First-principles data

r2SCAN+rVV10 run on In16O19F5 (P1, #1) finished: incompressibility = 140 GPa
r2SCAN+rVV10 run on ZnB2S4 (I-4, #82) finished: incompressibility = 91 GPa